Simulation summary

PtLi2Sb in F-43m by DFT (PBE) -> density of states N(E) averaged over approximately EF ± 0.4 eV 0.299 states/eV per atom
NbTiSi2 in Immm, Ta incorporated on the Nb sublattice (TaNb), 1-in-8 replacement by DFT (PBE) -> density of states N(E) averaged over approximately EF ± 0.4 eV 0.516 states/eV per atom
Ge3C2S2 in P3, Cl incorporated on the S sublattice (ClS) (3-fold site), 1-in-8 replacement by DFT (PBEsol) -> density of states N(E) averaged over approximately EF ± 0.4 eV 0.240 states/eV per atom
MoWNb2S8 in Pmm2, neutral Nb monovacancy (VNb) (site 2 of 2), periodic cell with 24 atoms by rev-vdW-DF2 -> density of states N(E) averaged over approximately EF ± 0.4 eV 0.297 states/eV per atom